DFT results

BaRhO6I (P312) was studied in MACE-MPA-0+D3(BJ) (machine-learned potential), where its bulk elastic modulus equals 82 GPa.
Ni6SnAs (P4/mmm) was studied in PET-OMat-S (machine-learned potential), where its bulk elastic modulus equals 173 GPa.
Within DFT-PBEsol, Al₇As₅Sb₂ (I4̄m2) is found to have a bulk elastic modulus of 66 GPa.
Within SevenNet-l3i5 (machine-learned potential), TiPtCu₂ (P4/mmm) is found to have a bulk elastic modulus of 144 GPa.
Within DFT-PBEsol, SrO₃ (Aea2) is found to have a bulk elastic modulus of 64 GPa.
Within DFT-PBEsol, Ca₂ZrPbO₆ (R3) is found to have a bulk elastic modulus of 136 GPa.
SnGe₇C₄ (P3m1) was studied in PET-MAD-S 1.6 (machine-learned potential), where its bulk elastic modulus equals 114 GPa.
TaNb2B6 (R-3m) was studied in DFT-HSE06, where its bulk elastic modulus equals 315 GPa.
W₃Ru₅ (P6̄m2) was studied in DFT-PBEsol, where its bulk elastic modulus equals 329 GPa.
LaPdAl (P6̄m2) was studied in DFT-PBEsol, where its bulk elastic modulus equals 76 GPa.
In₂Ga₅AlP₈ (P3m1) was studied in DFT-PBEsol, where its bulk elastic modulus equals 79 GPa.
In the lab, ZnSiO3 (ilmenite) shows a bulk modulus of 216 GPa (K' assumed 4, static compression XRD). Within DFT-PBEsol, zinc metasilicate (Amm2) is found to have a bulk elastic modulus of 109 GPa.
Within DFT-PBEsol, TiRu2Ge (P4/mmm) is found to have a bulk elastic modulus of 247 GPa.
HgZn₂SeTe₂ (P3m1) was studied in DFT-PBEsol, where its bulk elastic modulus equals 49 GPa.
Within DFT-HSE06, Ba₄AsP (P4/mmm) is found to have a bulk elastic modulus of 29 GPa.
Within optB88-vdW, AlInS2 (R-3m) is found to have a bulk elastic modulus of 59 GPa.
Within PET-OMat-S (machine-learned potential), ScZnAlO₄ (Imma) is found to have a bulk elastic modulus of 162 GPa.
CsKWO2F4 (Cm) was studied in DFT-PBEsol, where its bulk elastic modulus equals 15 GPa.
Within SevenNet-0 (machine-learned potential), Ti₂FeSn₃ (Cmmm) (remark: not the ground state) is found to have a bulk elastic modulus of 91 GPa.
LaMgZn₂ (Amm2) was studied in DFT-PBEsol, where its bulk elastic modulus equals 44 GPa.
LiGaSi (P6₃/mmc) was studied in DFT-PBEsol, where its bulk elastic modulus equals 47 GPa.
Ba₂Al₃GaTe₈ (P4̄2m) was studied in PET-OMAD-S (machine-learned potential), where its bulk elastic modulus equals 24 GPa.
Within DFT-PBEsol, YScInGaN₄ (Pm) is found to have a bulk elastic modulus of 136 GPa.
Zr3C2N (I4/mmm) was studied in DFT-r2SCAN, where its bulk elastic modulus equals 243 GPa.
Within DFT-PBEsol, NaRhSe₂ (P3̄m1) is found to have a bulk elastic modulus of 60 GPa.
Cd3HgS2Se2 (R3m) was studied in HISS, where its bulk elastic modulus equals 59 GPa.
Within DFT-PBEsol, LaMo2Ga2C (P4/mmm) is found to have a bulk elastic modulus of 158 GPa.
YCu₄Ag (F4̄3m) was studied in DFT-HSE06, where its bulk elastic modulus equals 100 GPa.
Zr₄CN₃ (Pmmm) was studied in DFT-HSE06, where its bulk elastic modulus equals 264 GPa.
Ti₂PtPdGa₂ (P6̄m2) was studied in DFT-r2SCAN, where its bulk elastic modulus equals 166 GPa.
BeHg₂ZnS₄ (P3m1) was studied in PET-OMAD-S (machine-learned potential), where its bulk elastic modulus equals 66 GPa.
Within DFT-PBEsol, Ga₂Al₃S₈ (C2/m) is found to have a bulk elastic modulus of 80 GPa.